Simulation summary

When the recoil ejection of Al2Cl5 from the surface of hydroxylated α-Al2O3(0001), with 15.3 bridging OH per nm², then modified (OH replaced by Cl: 15.3 per nm²) (3.395 eV center-of-mass recoil of Al₂Cl₅ along the outward normal, with its Al atom 1.71 Å below the highest atom and 2 Al-Cl bonds to the substrate, cell area 1.37 nm², T = 0 K, one trajectory) is calculated with r2SCAN molecular dynamics, the θ of ejected Al₃Cl₉ (from the normal, on clearing the surface) is 49 degrees, the parallel kinetic energy E∥ of Al₃Cl₉ on clearing the surface is 0.42 eV, the internal (rotational + vibrational) kinetic energy of the ejected Al₃Cl₉ as it comes clear is 1.07 eV, the kinetic energy in the slab upon escape of the Al₃Cl₉ species is 0.63 eV and the maximum atomic displacement in the slab as the Al₃Cl₉ clears the surface is 2.15 angstrom.
When the recoil ejection of H3O from the surface of (101) surface of α-cristobalite SiO₂ bearing 4.9 single silanols per nm², with 2.5 HCl per nm² added (single trajectory, 1.678 eV kick to the whole H₃O along the outward normal, not covalently bound, O 0.99 Å below the topmost atom, 1.63 nm² surface cell at 0 K) is calculated with r2SCAN molecular dynamics (remark: may be off, as the trajectory didn't conserve energy well), the θ of ejected OH₂(ClH) (from the normal, on clearing the surface) is 29 degrees, the parallel kinetic energy E∥ of OH₂(ClH) on clearing the surface is 0.08 eV, the internal (rotational + vibrational) kinetic energy of the ejected OH₂(ClH) as it comes clear is 0.33 eV, the kinetic energy in the slab upon escape of the OH₂(ClH) species is 0.09 eV and the maximum atomic displacement in the slab as the OH₂(ClH) clears the surface is 0.70 angstrom.